CuAu-ordered InGaSb2 [P-4m2]
functional: DFT-HSE06
remark: doubtful: it includes the strain energy of another functional's geometry
mixing enthalpy with respect to F-43m InSb and F-43m GaSb: 16.50 meV atom⁻¹